Relaxed structures from a DFT study of HCO adsorbed on Mo(110) precovered with 1.8 CH2CHCHCH2 per nm²

They can include metastable forms and reference structures, such as a clean host or a free molecule. Learned potentials proposed many of the starting structures, and made any amorphous part.

A slab (C9H13Mo64O), relaxed in rev-vdW-DF2 with the first 32 atoms held:
87
Lattice="10.9074 0 0 -3.6358 10.2836 0 0 0 22.5" pbc="T T F"
Mo 0 0 6
Mo 2.727 0 6
Mo 5.454 0 6
Mo 8.181 0 6
Mo -0.909 2.571 6
Mo 1.818 2.571 6
Mo 4.545 2.571 6
Mo 7.272 2.571 6
Mo -1.818 5.142 6
Mo 0.909 5.142 6
Mo 3.636 5.142 6
Mo 6.363 5.142 6
Mo -2.727 7.713 6
Mo 0 7.713 6
Mo 2.727 7.713 6
Mo 5.454 7.713 6
Mo 0.909 1.285 8.226
Mo 3.636 1.285 8.226
Mo 6.363 1.285 8.226
Mo 9.089 1.285 8.226
Mo 0 3.856 8.226
Mo 2.727 3.856 8.226
Mo 5.454 3.856 8.226
Mo 8.181 3.856 8.226
Mo -0.909 6.427 8.226
Mo 1.818 6.427 8.226
Mo 4.545 6.427 8.226
Mo 7.272 6.427 8.226
Mo -1.818 8.998 8.226
Mo 0.909 8.998 8.226
Mo 3.636 8.998 8.226
Mo 6.363 8.998 8.226
Mo 8.177 0.05 10.438
Mo 10.9 0.005 10.438
Mo 7.255 2.562 10.45
Mo -0.921 10.265 10.421
Mo -0.894 2.577 10.452
Mo 1.811 2.568 10.495
Mo 4.562 2.567 10.472
Mo -1.81 5.12 10.46
Mo 0.92 5.137 10.455
Mo 3.635 5.145 10.47
Mo 6.362 5.158 10.463
Mo -2.717 7.702 10.471
Mo 0.039 7.719 10.455
Mo 2.731 7.706 10.468
Mo 5.452 7.721 10.476
Mo 1.814 10.273 10.493
Mo 8.197 3.825 12.544
Mo 0.891 1.303 12.623
Mo 9.109 1.256 12.558
Mo 5.455 3.874 12.605
Mo -0.949 6.413 12.647
Mo 7.231 6.45 12.645
Mo 0.921 8.944 12.623
Mo -1.85 8.968 12.575
Mo 6.37 8.985 12.605
Mo 3.72 9.062 12.645
Mo 3.623 1.248 12.671
Mo 2.698 3.864 12.662
Mo 1.889 6.368 12.69
Mo 4.527 6.426 12.65
Mo 6.318 1.326 12.755
Mo -0.043 3.881 12.764
C 3.152 7.678 14.156
O 1.733 7.721 14.264
C 2.31 1.179 14.573
C 3.388 2.178 14.598
C 5.881 2.601 14.602
C 9.49 3.837 14.588
C -1.882 6.325 14.583
C -1.311 7.677 14.555
H 5.589 3.692 14.717
H 8.366 3.766 14.666
C -0.941 5.208 14.741
H 1.301 1.63 14.771
C 4.759 1.683 14.762
H -2.086 8.454 14.764
H 3.158 3.241 14.871
H 7.949 6.18 14.866
H 3.601 7.383 15.121
H -0.387 7.84 15.123
H 2.455 0.278 15.182
H 6.753 2.431 15.246
H -0.994 3.066 15.242
H 4.899 0.793 15.388
H -0.056 5.395 15.361

A slab (C9H13Mo64O), relaxed in rev-vdW-DF2 with the first 32 atoms held:
87
Lattice="10.9074 0 0 -3.6358 10.2836 0 0 0 22.5" pbc="T T F"
Mo 0 0 6
Mo 2.727 0 6
Mo 5.454 0 6
Mo 8.181 0 6
Mo -0.909 2.571 6
Mo 1.818 2.571 6
Mo 4.545 2.571 6
Mo 7.272 2.571 6
Mo -1.818 5.142 6
Mo 0.909 5.142 6
Mo 3.636 5.142 6
Mo 6.363 5.142 6
Mo -2.727 7.713 6
Mo 0 7.713 6
Mo 2.727 7.713 6
Mo 5.454 7.713 6
Mo 0.909 1.285 8.226
Mo 3.636 1.285 8.226
Mo 6.363 1.285 8.226
Mo 9.089 1.285 8.226
Mo 0 3.856 8.226
Mo 2.727 3.856 8.226
Mo 5.454 3.856 8.226
Mo 8.181 3.856 8.226
Mo -0.909 6.427 8.226
Mo 1.818 6.427 8.226
Mo 4.545 6.427 8.226
Mo 7.272 6.427 8.226
Mo -1.818 8.998 8.226
Mo 0.909 8.998 8.226
Mo 3.636 8.998 8.226
Mo 6.363 8.998 8.226
Mo 2.742 0.011 10.437
Mo 0.875 5.126 10.428
Mo 6.342 5.139 10.437
Mo 9.068 5.133 10.445
Mo 8.19 0.012 10.476
Mo 1.823 2.561 10.463
Mo 4.554 2.594 10.468
Mo 7.262 2.569 10.456
Mo 9.989 2.564 10.456
Mo 3.619 5.155 10.457
Mo -2.713 7.72 10.459
Mo 0.01 7.716 10.461
Mo 2.72 7.72 10.471
Mo 5.44 7.725 10.477
Mo -3.632 10.281 10.482
Mo 1.831 10.263 10.494
Mo 7.164 6.452 12.549
Mo 9.123 1.305 12.618
Mo 0.878 1.359 12.624
Mo -0.02 3.883 12.602
Mo 2.673 3.857 12.639
Mo 5.411 3.892 12.61
Mo 8.228 3.879 12.604
Mo 4.504 6.473 12.637
Mo -1.837 8.947 12.623
Mo 0.874 8.968 12.632
Mo 3.655 1.206 12.659
Mo 6.4 1.418 12.68
Mo 1.812 6.318 12.656
Mo -0.948 6.405 12.701
Mo 3.705 9.031 12.709
Mo 6.374 9.081 12.719
C 2.929 7.358 14.155
O 2.313 8.65 14.222
C 2.565 2.148 14.449
C -1.3 4.862 14.44
C 8.406 7.036 14.421
H 7.45 6.374 14.513
C 5.775 2.558 14.602
H 8.611 4.334 14.644
C -2.816 8.481 14.597
H 2.726 3.229 14.742
H 5.191 3.516 14.729
C 4.988 1.354 14.831
H 1.537 1.854 14.785
C -1.338 6.287 14.845
C 3.574 1.195 14.899
H 7.009 8.621 14.869
H -0.507 4.287 14.963
H 3.334 7.085 15.146
H 5.541 0.494 15.229
H 6.698 2.618 15.192
H 3.217 0.262 15.341
H -2.233 9.041 15.348
H -0.611 6.689 15.555

A slab (C9H13Mo64O), relaxed in rev-vdW-DF2 with the first 32 atoms held:
87
Lattice="10.9074 0 0 -3.6358 10.2836 0 0 0 22.5" pbc="T T F"
Mo 0 0 6
Mo 2.727 0 6
Mo 5.454 0 6
Mo 8.181 0 6
Mo -0.909 2.571 6
Mo 1.818 2.571 6
Mo 4.545 2.571 6
Mo 7.272 2.571 6
Mo -1.818 5.142 6
Mo 0.909 5.142 6
Mo 3.636 5.142 6
Mo 6.363 5.142 6
Mo -2.727 7.713 6
Mo 0 7.713 6
Mo 2.727 7.713 6
Mo 5.454 7.713 6
Mo 0.909 1.285 8.226
Mo 3.636 1.285 8.226
Mo 6.363 1.285 8.226
Mo 9.089 1.285 8.226
Mo 0 3.856 8.226
Mo 2.727 3.856 8.226
Mo 5.454 3.856 8.226
Mo 8.181 3.856 8.226
Mo -0.909 6.427 8.226
Mo 1.818 6.427 8.226
Mo 4.545 6.427 8.226
Mo 7.272 6.427 8.226
Mo -1.818 8.998 8.226
Mo 0.909 8.998 8.226
Mo 3.636 8.998 8.226
Mo 6.363 8.998 8.226
Mo 6.374 5.151 10.444
Mo 2.734 7.729 10.418
Mo -0.927 10.25 10.408
Mo 5.432 0.008 10.464
Mo 8.181 0.003 10.468
Mo 10.897 0.012 10.462
Mo 1.826 2.549 10.491
Mo 4.525 2.59 10.501
Mo 7.265 2.576 10.463
Mo 9.978 2.572 10.453
Mo 0.922 5.115 10.473
Mo 3.638 5.142 10.488
Mo 9.078 5.149 10.473
Mo -2.72 7.704 10.46
Mo 0.022 7.694 10.464
Mo 5.459 7.705 10.453
Mo 0.936 1.253 12.565
Mo 6.319 1.346 12.63
Mo 9.019 1.3 12.63
Mo -0.019 3.813 12.594
Mo 8.131 3.841 12.618
Mo -0.904 6.42 12.637
Mo 4.592 6.481 12.57
Mo -1.771 8.982 12.562
Mo 0.882 8.997 12.632
Mo 3.652 9.059 12.578
Mo 3.594 1.196 12.666
Mo 5.501 3.823 12.692
Mo 1.849 6.448 12.698
Mo 7.22 6.38 12.71
Mo 6.42 9.023 12.661
Mo 2.661 3.914 12.832
C 4.695 2.213 14.17
O 4.246 3.56 14.317
C 5.172 9.759 14.439
C 1.253 3.84 14.621
C 0.813 6.336 14.587
C 5.891 6.586 14.618
C 1.4 7.686 14.587
H 0.122 3.747 14.694
H 4.789 6.814 14.698
H 4.207 9.254 14.728
H 8.748 0.545 14.773
C 1.73 5.21 14.79
H -0.277 6.204 14.833
H 0.64 8.489 14.782
C 6.739 7.747 14.857
C 6.407 9.132 14.903
H 5.155 1.865 15.114
H 6.119 5.702 15.226
H 2.289 7.837 15.213
H 1.684 3.073 15.273
H 7.729 7.527 15.275
H 7.162 9.792 15.337
H 2.597 5.372 15.441

A slab (C9H13Mo64O), relaxed in rev-vdW-DF2 with the first 32 atoms held:
87
Lattice="10.9074 0 0 -3.6358 10.2836 0 0 0 22.5" pbc="T T F"
Mo 0 0 6
Mo 2.727 0 6
Mo 5.454 0 6
Mo 8.181 0 6
Mo -0.909 2.571 6
Mo 1.818 2.571 6
Mo 4.545 2.571 6
Mo 7.272 2.571 6
Mo -1.818 5.142 6
Mo 0.909 5.142 6
Mo 3.636 5.142 6
Mo 6.363 5.142 6
Mo -2.727 7.713 6
Mo 0 7.713 6
Mo 2.727 7.713 6
Mo 5.454 7.713 6
Mo 0.909 1.285 8.226
Mo 3.636 1.285 8.226
Mo 6.363 1.285 8.226
Mo 9.089 1.285 8.226
Mo 0 3.856 8.226
Mo 2.727 3.856 8.226
Mo 5.454 3.856 8.226
Mo 8.181 3.856 8.226
Mo -0.909 6.427 8.226
Mo 1.818 6.427 8.226
Mo 4.545 6.427 8.226
Mo 7.272 6.427 8.226
Mo -1.818 8.998 8.226
Mo 0.909 8.998 8.226
Mo 3.636 8.998 8.226
Mo 6.363 8.998 8.226
Mo 2.74 0.004 10.441
Mo 8.181 0.044 10.414
Mo 1.851 2.587 10.446
Mo 5.426 7.706 10.442
Mo 8.167 7.705 10.446
Mo 0.027 0.009 10.452
Mo -0.898 2.582 10.47
Mo 4.544 2.558 10.472
Mo 7.272 2.581 10.482
Mo -1.821 5.148 10.471
Mo 0.914 5.122 10.455
Mo 6.36 5.136 10.458
Mo 3.638 5.159 10.478
Mo 0.003 7.706 10.506
Mo 2.708 7.716 10.465
Mo 1.824 10.276 10.48
Mo 6.286 9.01 12.534
Mo 0.865 1.25 12.61
Mo 3.655 1.257 12.624
Mo 6.443 1.318 12.639
Mo 8.219 3.813 12.647
Mo -0.027 3.871 12.601
Mo -0.934 6.386 12.606
Mo 4.487 6.474 12.607
Mo 7.259 6.464 12.614
Mo 3.684 9.079 12.649
Mo 9.15 1.31 12.685
Mo 2.693 3.789 12.685
Mo 5.436 3.936 12.681
Mo 1.82 6.374 12.699
Mo -1.816 8.951 12.708
Mo 0.882 9.024 12.677
C 3.141 7.649 14.152
O 1.712 7.779 14.239
C -2.2 7.397 14.433
C 7.515 9.565 14.417
C 6.534 2.991 14.46
H 6.57 8.889 14.497
C -0.1 0.721 14.584
C 3.307 2.6 14.612
H 7.697 6.88 14.63
H 3.88 1.636 14.74
H 6.38 1.906 14.744
H 7.559 3.291 14.8
C -2.232 8.82 14.85
H 9.732 0.843 14.883
C 4.112 3.787 14.864
C 5.526 3.939 14.925
H -1.422 6.808 14.963
H 3.548 7.371 15.141
H 2.382 2.553 15.199
H 0.496 1.31 15.303
H 3.565 4.643 15.277
H 5.888 4.868 15.372
H -1.519 9.209 15.581

A slab (C9H13Mo64O), relaxed in rev-vdW-DF2 with the first 32 atoms held:
87
Lattice="10.9074 0 0 -3.6358 10.2836 0 0 0 22.5" pbc="T T F"
Mo 0 0 6
Mo 2.727 0 6
Mo 5.454 0 6
Mo 8.181 0 6
Mo -0.909 2.571 6
Mo 1.818 2.571 6
Mo 4.545 2.571 6
Mo 7.272 2.571 6
Mo -1.818 5.142 6
Mo 0.909 5.142 6
Mo 3.636 5.142 6
Mo 6.363 5.142 6
Mo -2.727 7.713 6
Mo 0 7.713 6
Mo 2.727 7.713 6
Mo 5.454 7.713 6
Mo 0.909 1.285 8.226
Mo 3.636 1.285 8.226
Mo 6.363 1.285 8.226
Mo 9.089 1.285 8.226
Mo 0 3.856 8.226
Mo 2.727 3.856 8.226
Mo 5.454 3.856 8.226
Mo 8.181 3.856 8.226
Mo -0.909 6.427 8.226
Mo 1.818 6.427 8.226
Mo 4.545 6.427 8.226
Mo 7.272 6.427 8.226
Mo -1.818 8.998 8.226
Mo 0.909 8.998 8.226
Mo 3.636 8.998 8.226
Mo 6.363 8.998 8.226
Mo 8.203 0.028 10.446
Mo 6.336 5.146 10.443
Mo -0.903 10.256 10.386
Mo -0.912 2.58 10.481
Mo 1.828 2.554 10.48
Mo 4.553 2.582 10.477
Mo 7.248 2.578 10.462
Mo 0.882 5.135 10.471
Mo 3.644 5.128 10.483
Mo 9.073 5.14 10.453
Mo -2.715 7.709 10.462
Mo -0.001 7.729 10.457
Mo 2.732 7.697 10.452
Mo 5.451 7.738 10.459
Mo -3.614 10.275 10.476
Mo 1.827 10.281 10.494
Mo 3.593 1.154 12.636
Mo 0.898 1.314 12.616
Mo 9.135 1.296 12.575
Mo 0.048 3.843 12.635
Mo 8.187 3.873 12.636
Mo 1.815 6.4 12.58
Mo 7.165 6.438 12.558
Mo 6.33 1.347 12.671
Mo 2.699 3.862 12.652
Mo 5.498 3.86 12.692
Mo -0.947 6.385 12.707
Mo 4.494 6.527 12.709
Mo -1.833 8.994 12.665
Mo 0.895 9.002 12.653
Mo 3.639 9.064 12.682
Mo 6.439 9.054 12.666
C 4.592 2.248 14.152
O 4.125 3.588 14.23
C -1.28 4.827 14.431
C 8.41 6.988 14.437
H 7.458 6.328 14.531
H 8.639 4.281 14.65
C 3.144 6.393 14.563
C -2.805 8.435 14.611
C 2.735 8.899 14.625
C 3.369 10.223 14.636
H 2.021 6.309 14.699
C 3.645 7.75 14.737
H 6.34 0.772 14.916
H -0.474 4.252 14.941
C -1.33 6.246 14.854
H 7.036 8.598 14.909
H 1.664 8.781 14.928
H 7.962 0.03 15.165
H 4.905 1.938 15.164
H 3.613 5.595 15.152
H -2.179 9.006 15.317
H 4.532 7.894 15.366
H -0.616 6.645 15.579
